Simulation summary

crystal & space group & system & method & calculated Eg (direct) [eV] \\
\hline
C₅H₅NTe₃ & P-1, triclinic & +2.4% biaxial strain in the (001) plane & AM05 & 0.496 \\
Au₂CuPO₄ & P1, triclinic & on the lattice of Au2CuAsO4 & r2SCAN & 0.863 \\